According to r²SCAN ΔSCF on r²SCAN+rVV10 geometries, a surface Hf atom (bonded to 6 O, and to F of the adsorbate; 3.1 Å below the adsorbate-free surface's top heavy atom) beside intact adsorbed XeF2 on amorphous HfO2 surface at a coverage of 6.7 OH per nm² (coverage = 0.84/nm2) (remark: its lab check passed, but had no case like this; one small patch, and a learned potential made the glass; at best metastable, as a reacted form is lower; less sure for a transition metal in a compound) has a Hf 4f7/2 binding energy shift relative to the substrate peak of 0.42 eV, a Hf 4f7/2 core-level shift excluding final-state screening, relative to the same line of the substrate of 0.27 eV and a final-state (screening) contribution to the Hf 4f7/2 binding energy shift from the substrate line of 0.15 eV.